HSE run on Cs2Sn2O3 (R-3m) finished: calculated largest energy gap near the Fermi level = 1.689 eV, calculated ε(lowest unoccupied) − ε(highest occupied) = 1.689 eV
GGA-PBEsol run on Pd3ZnO6 (Cmmm), neutral Pd vacancy defect (6-fold site), 40-atom cell (remark: doubtful: the moment doesn't fit the electron count, so bands are partly filled on this k-mesh) finished: calculated largest energy gap near the Fermi level = 0.392 eV, calculated ε(lowest unoccupied) − ε(highest occupied) = 0.000 eV